Formula	Symmetry	System	Theory	Result
Ni14CoMn	No. 38	-	MACE-MPA-0 (machine-learned potential)	volume 11.0 Å³ per atom
GaFe4Sc	No. 216	FM configuration	WC	net moment 1.04 μB per atom